galena (PbS) (Fm-3m), Mo on Pb's site by r²SCAN+rVV10 (remark: the spin is unsure) → local moment on the Mo atom (charge +1, in its PAW sphere) 2.49 μB
alpha-AlF3 (R-3c), Mo on Al's site by r2SCAN (remark: the spin is unsure) → local moment on the Mo atom (charge -2, in its PAW sphere) 2.67 μB
tetragonal ordered In₀.₅Al₀.₅P (P4̄m2, #115), Mo at an interstitial site by r2SCAN (remark: the spin is unsure; a lower state may be missing) → local moment on the Mo atom (charge +1, in its PAW sphere) 0.74 μB